First-principles data

[DFT (r2SCAN)] AgCa2Ge3 in Fmmm: unscreened intraband plasma energy = 2.03 eV, smallest principal Drude plasma energy ħω_p = 1.63 eV, lowest plasmon excitation energy = 13.13 eV, solar absorptance αs (opaque) = 55 %, visible light transmittance of a 10 nm film = 21 %, width of the energy range where the principal components of Re ε differ in sign = 0.00 eV
[DFT (r2SCAN)] ErH2O4Y in Pm (remark: 4f levels left out): ΔE_hull = 1 meV atom⁻¹, crystal density = 6.19 g/cm^3
[DFT (r2SCAN)] Al5Cu5Eu2 in Pmmm: average net Bader charge per Eu atom = 1.29 e, average net Bader charge per Cu atom = -1.16 e, average net Bader charge per Al atom = 0.64 e
[r2SCAN+rVV10] C9H11Cl2NO2 in C2/m: shear modulus of elasticity = 6.2 GPa, Young's modulus E = 15.8 GPa, Poisson coefficient = 0.28, crystal density = 1.69 g/cm^3, bulk modulus B = 10.8 GPa, universal elastic anisotropy index = 3.7
[r2SCAN+rVV10] CeLaRb2S4 in P2/m: ΔE_hull = 0.0 meV atom⁻¹, cohesion energy = 4.98 eV per atom, crystal density = 4.00 g/cm^3
[r2SCAN+rVV10] F2O2W in Cmcm: electron effective mass me* along the b direction = 0.59 m0, conduction-band effective mass along a = 1.2 m0
[DFT (r2SCAN)] PrRuSi2 in P21/m: shear modulus of elasticity = 66.1 GPa, Young's modulus E = 170 GPa, Poisson coefficient = 0.28, crystal density = 6.61 g/cm^3, bulk modulus B = 130 GPa, universal elastic anisotropy index = 0.71
[DFT (r2SCAN)] InMn2Zr3 in P4/mmm: Zr-4d N(EF) per eV per Zr atom = 1.03, Mn-3d N(EF) per eV per Mn atom = 0.45, In-5s N(EF) per eV per In atom = 0.027, In-5p N(EF) per eV per In atom = 0.28
[DFT (r2SCAN)] AgGe3Pt4Y2 in P-4m2: imaginary part of the interband dielectric function at 0.5 eV = 86, imaginary part of the interband dielectric function at 0.75 eV = 43, imaginary part of the interband dielectric function at 1 eV = 24, imaginary part of the interband dielectric function at 1.25 eV = 21, imaginary part of the interband dielectric function at 1.5 eV = 18, imaginary part of the interband dielectric function at 2 eV = 9.1
[DFT (r2SCAN)] Cu5In in Cmmm: resistivity × MFP, worst axis = 7.86 ×10⁻¹⁶ Ω m²
[r2SCAN+rVV10] C24H22N4O6 in P-1: average volume of carbon atoms by Bader partitioning = 9.9 Å³, average volume of hydrogen atoms by Bader partitioning = 4.7 Å³, average volume of oxygen atoms by Bader partitioning = 17.1 Å³, average volume of nitrogen atoms by Bader partitioning = 13.2 Å³
[DFT (r2SCAN)] Tl in P63/mmc: resistivity × MFP, worst axis = 13.3 ×10⁻¹⁶ Ω m²
[DFT (r2SCAN)] LiSH in Pmc21: average volume of lithium atoms by Bader partitioning = 3.8 Å³, average volume of hydrogen atoms by Bader partitioning = 7.0 Å³, average volume of sulfur atoms by Bader partitioning = 36.3 Å³
[DFT (r2SCAN)] CrRhTi2 in P4/mmm: shear modulus of elasticity = 89.1 GPa, Young's modulus E = 227 GPa, Poisson coefficient = 0.27, crystal density = 7.25 g/cm^3, bulk modulus B = 167 GPa, universal elastic anisotropy index = 0.03
[DFT (r2SCAN)] Mn5V4Zr in P4/mmm: magnetic moment per atom = 0.38 μB per atom
[DFT (r2SCAN)] N3NbP in Amm2: real part of the relative permittivity at 633 nm = 8.9, imaginary part of the dielectric function at 633 nm = 3.3
[r2SCAN+U] BMnNiO4 in Pc: per-atom electron population of the occupied O(2p) states = 5.1, mean energy of the filled oxygen 2p states measured from the valence band edge = -4.44 eV
[r2SCAN + SOC] CaClO2Sb in Cmcm: r²SCAN bandgap including SOC = 3.77 eV
[DFT (r2SCAN)] Zn12Al17 in I-43m: dNN(Zn–Zn) = 2.56 Å, NN Zn–Al separation = 2.61 Å, dNN(Al–Al) = 2.78 Å
[r2SCAN+rVV10] YScTe2 in Imm2: size of the spin moment per yttrium atom with spin-orbit interaction included = 0.31 μB, size of the spin moment per scandium atom with spin-orbit interaction included = 0.55 μB, net μ_spin (SOC) = 1.77 μB per formula unit
[r2SCAN+rVV10] La2OScY in P4/mmm: La-5d N(EF) per eV per La atom = 0.80, La-4f N(EF) per eV per La atom = 0.11, Y-4d N(EF) per eV per Y atom = 0.51, Sc-3d N(EF) per eV per Sc atom = 1.26, O-2p N(EF) per eV per O atom = 0.028
[r2SCAN + SOC] C3H15Mo3N3S4 in P-1: valence-band spin splitting = 0.00 meV, spin-splitting parameter α of the valence band = 0.00 eV Å, conduction-band spin splitting = 0.00 meV, spin-splitting coefficient α for conduction electrons = 0.00 eV Å
[DFT (r2SCAN)] Ca5N5Np in C2/m: per-atom electron population of the occupied Np(6d) states = 2.0, mean energy of the filled neptunium 6d states measured from the valence band edge = -2.73 eV, per-atom electron population of the occupied Np(5f) states = 3.8, mean energy of the filled neptunium 5f states measured from the valence band edge = -1.28 eV, per-atom electron population of the occupied N(2p) states = 4.4, mean energy of the filled nitrogen 2p states measured from the valence band edge = -1.87 eV
[r2SCAN+rVV10] C17H16N4O2 in P-1: energy separation ΔE to the next valence band = 0.02 eV